First-principles data

[r²SCAN with HSE06 band edges] Pa3Rh3Sb4 in I-43d, #220, H_i defect, in the growth environment that most promotes this defect: ΔH_f (E_F = E_VBM + E_g/2) = 1.13 eV